First-principles data

Q: What does DFT-PBE give for a substitutional carbon impurity at the nitrogen site (site 4 of 8) in monoclinic Ge₃Si₃N₈ (Cc) (1 in 16)?
A: The a-axis length is 8.155 Å, the b is 14.09 Å, the unit cell dimension c is 5.763 Å, the mean dopant–neighbour distance over the 3 closest atoms is 1.877 Å and the volumetric strain based on volume per atom is 1.005 %.

Q: What does PET-OMAD-S (machine-learned potential) give for the trigonal GaCuSSe(112̄0) surface (P3m1) (5.9 Å film)?
A: The specific surface energy is 0.25 J m-2.

Q: What does DFT-PBEsol give for orthorhombic SnC₃Si₈ (C222)?
A: The ΔE_f is 0.32 eV per atom.

Task: estimate the DFT (LDA) result for the (110) surface of zinc-blende GaN (F-43m) (9.5 Å film).
Answer: calculated band gap E_g 1.55 eV
Experimentally, bulk GaN (cubic, F-43m) has a band gap of 3.23 eV (300 K).

Q: What does DFT-PBE give for orthorhombic InAgTeSe (Pmm2)?
A: The elastic-constant Debye temperature T_D is 163.3 K.

Task: estimate the rVV10 result for Al substituting for In in InGa3Se4 (P3m1) (1 in 4).
Answer: ΔE_sub -0.75 eV

Task: estimate the PBEsol+D3(BJ) result for a neutral zinc vacancy in rhombohedral ZnMgO₂ (R3̄m) (28-atom cell, from the pure elements).
Answer: E_f 5.80 eV

Task: estimate the DFT-r2SCAN result for monoclinic In₃Sc₄N₇ (C2/m).
Answer: a-axis length 10.23 Å, b 4.569 Å, unit cell dimension c 7.221 Å and β (conventional cell) 98.46 deg

Q: What does SCAN give for the monoclinic NaSbO₂(110) surface (C2/c) (9.2 Å film) (remark: doubtful: it includes the strain energy of another functional's geometry)?
A: The specific surface energy is 0.36 J m-2.

Q: What does DFT-r2SCAN give for a (100) thin film of WO₂ (about 10 Å thick)?
A: The electron work function is 6.05 eV.

Task: estimate the SCAN result for a neutral vanadium vacancy in hexagonal VMoS₄ (P6̄m2) (24-atom cell).
Answer: electronic density of states near the Fermi level (within about 0.4 eV) 0.261 states/eV per atom, spin polarisation near the Fermi level -4.76 %, total magnetization of the cell 0.209 Bohr magnetons and maximum local spin moment 0.082 Bohr magnetons

Q: What does DFT-r2SCAN give for a neutral nitrogen vacancy (5-fold site) in monoclinic NaSi₂N₃ (Cm) (36-atom cell)?
A: The total magnetization of the cell is 1 Bohr magnetons and the maximum local spin moment is 0.184 Bohr magnetons.

Q: What does DFT-r2SCAN give for a substitutional niobium impurity at the titanium site in orthorhombic Mo₇Ti (Cmmm) (1 in 4)?
A: The ΔE_sub is 0.26 eV.

Q: What does DFT-PBEsol give for pseudobrookite-type Ti₃O₅?
A: The electronic density of states near the Fermi level (within about 0.4 eV) is 0.608 states/eV per atom, the spin polarisation near the Fermi level is 28.31 % and the maximum local spin moment is 0.354 Bohr magnetons.

Task: estimate the PBE+D3(BJ) result for a substitutional arsenic impurity at the selenium site in trigonal Hf₃S₄Se₂ (P3̄m1) (1 in 8).
Answer: ΔE_sub 2.14 eV

Q: What does DFT-PBE give for a substitutional antimony impurity at the carbon site in cubic Si₄GeC₃ (P4̄3m) (1 in 12) (remark: doubtful)?
A: The ΔE_sub is 1.40 eV.

Task: estimate the DFT-PBEsol result for a neutral chromium vacancy in trigonal CrMoC₂ (P3̄m1) (36-atom cell).
Answer: electronic density of states near the Fermi level (within about 0.4 eV) 0.525 states/eV per atom

Task: estimate the DFT-r2SCAN result for TaNb2N3 (P-6m2).
Answer: calculated band gap E_g 0.00 eV

Task: estimate the optB88-vdW result for rhombohedral FeBiO₃.
Answer: maximum local spin moment 3.587 Bohr magnetons
In experiments on it, the ordered moment is 3.8 μB (for Fe, approximate).

Q: What does DFT-PBE give for TiRe (Cmmm)?
A: The electronic density of states near the Fermi level (within about 0.2 eV) is 0.997 states/eV per atom and the Fermi-surface average of v_F is 4.462 10⁵ m/s.

Q: What does DFT-PBE give for hexagonal SnMn₃ (P6₃/mmc)?
A: The total magnetic moment per atom is 1.29 μB/atom.

Q: What does DFT-PBE give for monoclinic Al₁₂P₉Sb₂As (Cm)?
A: The ΔE_f is -0.50 eV per atom.

Task: estimate the PET-OMat-S (machine-learned potential) result for a neutral aluminum vacancy in trigonal AlScN₂ (P3m1) (36-atom cell, from the pure elements).
Answer: E_f 8.39 eV

Q: What does DFT-PBEsol give for the rhombohedral Ni₃Fe₂(101̄1) surface (R3̄m) (4.3 Å film)?
A: The electronic density of states near the Fermi level (within about 0.2 eV) is 1.302 states/eV per atom, the spin polarisation near the Fermi level is -73.32 % and the maximum local spin moment is 2.775 Bohr magnetons.

Task: estimate the PBE0@PBE result for the w-BN(101̄0) surface (P6₃mc) (13.3 Å film).
Answer: calculated band gap E_g 6.04 eV
In experiments on bulk BN (phase not stated), the band gap is 6.4 eV (300 K, indirect).

Task: estimate the PW91 result for orthorhombic Ti₂SrBaO₆ (Imm2).
Answer: average volume per atom 12.8 Å³/atom

Task: estimate the PET-OMAD-S (machine-learned potential) result for the orthorhombic NbPS(001) surface (Immm) (18.0 Å film).
Answer: specific surface energy 1.42 J m-2

Q: What does SevenNet-l3i5 (machine-learned potential) give for the orthorhombic InCdAg(110) surface (Fmmm) (9.3 Å film)?
A: The specific surface energy is 0.44 J m-2.

Task: estimate the MACE-MPA-0 (machine-learned potential) result for cubic AgSe (F4̄3m).
Answer: average volume per atom 27.7 Å³/atom

Task: estimate the SCC-DFTB (tight binding) result for the 3C-Ag(111) surface (7.2 Å film).
Answer: electronic density of states near the Fermi level (within about 0.2 eV) 0.379 states/eV per atom

Task: estimate the DFT-PBE result for a (0001) film of Fe3Sn (about 8 Å thick, with Ga for the outermost Sn).
Answer: electron work function 4.64 eV

Q: What does PW91 give for a neutral lead vacancy (3-fold site) in minium (Pb₃O₄) (28-atom cell, O-rich)?
A: The E_f is 2.20 eV.